Calculated properties

r²SCAN predicts that the neutral point defect V_Cr (site 3 of 3) in Cr₅CsS₈ (space group #12) (28-site supercell) (remark: not the ground state) has an average outward relaxation of the first-neighbor shell around the defect of 0.101 Å and a max. displacement of host atoms of 0.253 Å.

LDA predicts that the Ir₃Zr₂Mg (101) surface (space group #123) (12.4 Å thick) has a work function of 3.88 eV.

PET-OMAD-S (machine-learned potential) predicts that the neutral point defect Hf_In in InHf₂N (space group #194) (32-atom supercell, referenced to the pure elements) has a ΔEf of 0.54 eV.

r²SCAN gives AlIn₅As₄Sb₂ (space group #6) a formation enthalpy of -0.34 eV per atom.

PET-OMAD-S (machine-learned potential) gives the point defect Pb_Sb in silver antimony sulfide (space group #62) (site fraction 1/8) an energy of substitution of -0.03 eV.

HSE06 predicts that the ordered Ga₁.₅Al₀.₅NP (112̄0) surface (space group #160) (3.5 Å thick) has a conduction band minimum below the vacuum level of 2.98 eV.

rev-vdW-DF2 gives the neutral point defect V_W (site 1 of 3) in W₃NbS₇Se (space group #156) (36-atom supercell, referenced to the pure elements) a ΔEf of 5.21 eV.

r²SCAN gives the neutral point defect Y_Co in NiCo₆Fe₂Y₃ (space group #12) (36-site supercell) an average outward relaxation of the first-neighbor shell around the defect of 0.148 Å and a max. displacement of host atoms of 0.260 Å.

r²SCAN gives the point defect Sc_Zr in Cu₂ZrCa (space group #123) (site fraction 1/8) a density of states within about 0.4 eV of the Fermi energy of 0.736 states/eV per atom.

rVV10 gives an isolated sheet of nickel disulfide (space group #14) (2-layer-thick film) a hole conductivity effective mass (directional harmonic mean) of 2.597 m₀.

EV93 gives the point defect Ag_Mo in cubic MoBaO₃ (site fraction 1/8) a density of states within about 0.4 eV of the Fermi energy of 0.434 states/eV per atom.

BEEF-vdW predicts that CuPt₃Y₂ (space group #194) (remark: doubtful: it includes the strain energy of another functional's geometry) has a formation enthalpy of -0.94 eV per atom.